Mg1 Nd1 Ni4 (F$\bar{4}$3m, No. 216) / DFT-r2SCAN / mean Bader effective charge Q$_{B}$ of Nd 1.24 e / mean Bader effective charge Q$_{B}$ of Mg 1.52 e / mean Bader effective charge Q$_{B}$ of Ni -0.69 e
Br5 Mo1 O1 Rb2 (I4mm, No. 107) / r2SCAN+U+rVV10 / mean Bader effective charge Q$_{B}$ of Rb 0.87 e / mean Bader effective charge Q$_{B}$ of Mo 2.08 e / mean Bader effective charge Q$_{B}$ of O -0.80 e / mean Bader effective charge Q$_{B}$ of Br -0.60 e